Simulation summary

Within HSE06-D3(BJ)//r²SCAN+rVV10, the reaction RuCp2 → Ru(C5H5)* + C5H5* (RuCp2 = bis(cyclopentadienyl)ruthenium) on OH-terminated monoclinic HfO<sub>2</sub>(-111) (2.3 terminal and 2.3 bridging OH nm⁻²) (1.31 nm² cell) (remark: r2SCAN+rVV10 missed its lab check on barriers; the adsorbed and transition states count from slightly different forms of the surface) is found to have an activation barrier (from the adsorbed state) of 2.08 eV.
The reaction Ru(tmm)(CO)3 → C7H5O3Ru* + H* (by C-H scission; Ru(tmm)(CO)3 = tricarbonyl(trimethylenemethane)ruthenium) at a full inhibitor layer of butyltrihydroxysilane (bound by Si(nBu)(OH)3 → SiC4H11O3* + ½ H2; 5.1 per nm²), less one molecule per cell, on bare Ru(0001) surface (1.57 nm² cell) was studied in r²SCAN+rVV10 (remark: not checked against measurements; the reference layer relaxed to a lower form), where its reaction energy (from the separated reactants to the adsorbed products) equals 0.04 eV.
Within r²SCAN+rVV10, the reaction Ru(tmm)(CO)3 → Ru(tmm)(CO)2* + CO* (Ru(tmm)(CO)3 = tricarbonyl(trimethylenemethane)ruthenium) at a full inhibitor layer of diethyl disulfide (bound by Et2S2 → 2 C2H5S*; 2.8 per nm²), less one molecule per cell, on clean TiN(100) surface (1.78 nm² cell) (remark: not checked against measurements; other bonds change too) is found to have a reaction energy (from the separated reactants to the adsorbed products) of 0.71 eV.
The reaction O-H* + Al(iBu)3 → O-Al(iBu)2* + isobutane (Al(iBu)3 = triisobutylaluminium) at a full inhibitor layer of (dimethylamino)trimethylsilane (bound by SiMe3(NMe2) + H* → SiC3H9* + C2H7N; 2.8 per nm²) on amorphous SiO2 with 4.1 OH per nm² (1.45 nm² cell) was studied in r²SCAN+rVV10 (remark: not checked against measurements; one patch of a glass that a learned potential made; the slab has a lower form), where its transition-state energy (relative to the separated reactants) equals 1.02 eV, its activation barrier (from the adsorbed state) equals 1.72 eV, its shift of the transition-state energy by the inhibitor (inhibited less uninhibited surface, each at its best site) equals 2.13 eV, its reaction energy (from the separated reactants to the adsorbed products) equals -1.91 eV and its reaction energy (from the separated reactants to the separated products) equals -1.49 eV.
Within RPBE//r²SCAN+rVV10, the reaction Hf(OiPr)4 → C12H27HfO4* + H* (by C-H scission, with the H going to the surface's N; Hf(OiPr)4 = tetraisopropoxohafnium) on bare cubic TaN(100), distorted (1.54 nm² cell) (remark: not checked against measurements; a structure isn't fully relaxed; its electronic state is in doubt; the ideal slab's distortion is peculiar to this cell) is found to have a reaction energy (from the separated reactants to the adsorbed products) of 0.49 eV.
MoO2Cl2 adsorbed on a full inhibitor layer of aniline (bound by aniline → C6H6N* + ½ H2; 2.7 per nm²) on bare W(110) (1.48 nm² cell, gas at 10 Pa) was studied in transition-state theory on optB88-vdW//r²SCAN+rVV10 (remark: not checked against measurements; with estimated vibrations), where its log10 of the equilibrium fractional coverage by the intact molecule, ignoring reactions (400 °C) equals 0.0.
The reaction HfCp(OMe)3 → Hf(C5H5)(OMe)2* + OMe* (HfCp(OMe)3 = (cyclopentadienyl)trimethoxohafnium) at a full inhibitor layer of acetic acid (bound by AcOH → C2H3O2* + ½ H2; 6.7 per nm²), less one molecule per cell, on bare Cu(111) surface (1.48 nm² cell, gas at 10 Pa) was studied in transition-state theory on optB88-vdW//r²SCAN+rVV10 (remark: not checked against measurements; the inhibitors move aside, over an unknown barrier; with estimated vibrations), where its Arrhenius activation energy of the reaction from the adsorbed state (250 °C) equals 1.04 eV, its log10 of the rate constant of the reaction from the adsorbed state in s⁻¹ (250 °C) equals 0.5, its log10 of the reverse rate constant in s⁻¹ (250 °C) equals 2.7 and its log10 of the forward rate per site in s⁻¹, ignoring the reverse reaction (250 °C) equals -5.8.
The reaction [C8H17O3P]H* + MoO2Cl2 → [C8H17O3P]MoOCl2(OH)* at a full inhibitor layer of octylphosphonic acid (bound by OctPO3H2 → PC8H18O3* + ½ H2; 5.9 per nm²), less one molecule per cell, on bare Mo(110) (1.54 nm² cell) was studied in r²SCAN+rVV10 (remark: not checked against measurements; other bonds change too; the reference layer relaxed to a lower form), where its reaction energy (from the separated reactants to the adsorbed products) equals -0.78 eV.